Calculated properties

Calculations on the (100) surface of Sc4SiS2 [Cmcm] (ending in Sc4SiS2 over Sc4SiS2) with DFT (r2SCAN) yield a γ_surf of 1.6 J/m².
With DFT (r2SCAN), we obtain for a self-trapped electron in olivine-type Mg2SiS4 [Pnma] (remark: no self-trapped carrier was found) an energy gain upon self-trapping of 0.00 eV.